r2SCAN + spin-orbit coupling predicts that P4O7Se in P-1 has a valence-band spin splitting of 0.00 meV, a k-linear spin-splitting coefficient of the valence band of 0.00 eV Å, a magnitude of the conduction-band spin splitting of 0.00 meV and a spin-splitting parameter α of the conduction band of 0.00 eV Å. r2SCAN meta-GGA predicts that hexagonal Al₃CoNb₂ in No. 194 has an average Nb Bader charge of 0.46 e, an average Co Bader charge of -2.86 e and an average Al Bader charge of 0.65 e. r2SCAN+rVV10 predicts that C8H24MnN2Se10Sn4 in I-4 has a shear elastic modulus of 7.4 GPa, a Young modulus of 19.0 GPa, a Poisson's ratio (μ) of 0.28, a ρ of 3.29 g/cm^3, a hydrostatic bulk modulus of 14.5 GPa and a universal anisotropy index (5G_V/GR + KV/KR − 6) of 1.1. r2SCAN meta-GGA predicts that tetragonal ordered Sr₀.₅Ca₀.₅Zn in No. 123 has an unscreened Drude plasma energy of 5.31 eV, an energy of the lowest plasmon mode of 9.46 eV, a LSPR quality factor −ε′/ε″ (λ = 633 nm) of 0.37, a solar absorptance at zero transmittance of 31 %, a visible light transmittance of a 10 nm film of 36 % and a hyperbolic bandwidth of 0.00 eV. r2SCAN meta-GGA predicts that hexagonal GaZnMo₄C₂ in No. 187 has an absolute value of the nuclear quadrupole coupling constant of gallium of 50.7 MHz, a max. NQR freq. (Ga) of 25.4 MHz and a Vzz at the C nucleus of 0.02 ×10²¹ V/m². r2SCAN meta-GGA gives Y4Ge5Si2 in P2/m an ε″ (interband, 0.5 eV) of 82, an ε″ (interband, 0.75 eV) of 61, an ε″ (interband, 1 eV) of 43, an ε″ (interband, 1.25 eV) of 34, an ε″ (interband, 1.5 eV) of 33 and an ε″ (interband, 2 eV) of 23. r2SCAN meta-GGA predicts that orthorhombic Fe₅Mn in No. 38 has a magnetic polarization J of 2.73 T and a spin polarisation P(EF) of -61 %. r2SCAN+rVV10 shifted to the HSE06 gap gives monoclinic Np₂ZnRb₂S₆ in No. 12 a theoretical absorption onset relative to the band gap of 0.01 eV, a direct absorption onset at α = 10 μm⁻¹ of 3.37 eV, an α_dir(589 nm) of 0.00 per μm and an ideal PCE at 0.5 μm absorber thickness (direct transitions only) of 12.3 %.